[a fit to the RPA's screening (on r2SCAN's bands)] BNT (NaBiTi₂O₆) (I4mm, #107): inverse range of the screening = 1.36 Å⁻¹